Calculations on Cs₂Ni₂PaS₄ (C2/m) with r²SCAN yield a Bader partial charge averaged over Cs sites of 0.77 e, a Bader partial charge averaged over Ni sites of 0.37 e, a Bader partial charge averaged over Pa sites of 2.17 e and a Bader partial charge averaged over S sites of -1.11 e.
Calculations on Rb2U3SnS8 (R3m) with r²SCAN+rVV10 yield a Bader partial charge averaged over Rb sites of 0.84 e, a Bader partial charge averaged over U sites of 2.11 e, a Bader partial charge averaged over Sn sites of 1.03 e and a Bader partial charge averaged over S sites of -1.13 e.
With r²SCAN+rVV10, we obtain for Ca₆As₂N (P2₁/c) a Bader partial charge averaged over As sites of -2.30 e and a Bader partial charge averaged over N sites of -2.07 e.
Calculations on RbKWS4 (P21/m) with r²SCAN+rVV10 yield a Bader partial charge averaged over Rb sites of 0.85 e, a Bader partial charge averaged over K sites of 0.83 e, a Bader partial charge averaged over W sites of 1.81 e and a Bader partial charge averaged over S sites of -0.87 e.
Calculations on Y₂NS (P6₃/mmc) with r²SCAN yield a Bader partial charge averaged over Y sites of 1.79 e, a Bader partial charge averaged over N sites of -2.07 e and a Bader partial charge averaged over S sites of -1.52 e.
Calculations on La2Ni3Zn (Fmmm) with r²SCAN yield a Bader partial charge averaged over La sites of 1.41 e, a Bader partial charge averaged over Ni sites of -0.80 e and a Bader partial charge averaged over Zn sites of -0.43 e.
With r²SCAN+rVV10, we obtain for C₁₃H₁₉NO₃ (P1̄) a Bader partial charge averaged over C sites of 0.23 e, a Bader partial charge averaged over H sites of 0.10 e, a Bader partial charge averaged over O sites of -1.23 e and a Bader partial charge averaged over N sites of -1.30 e.
Calculations on Dy₃Cu₄Sn₄ (Immm) with r²SCAN yield a Bader partial charge averaged over Dy sites of 1.52 e, a Bader partial charge averaged over Cu sites of -0.36 e and a Bader partial charge averaged over Sn sites of -0.78 e.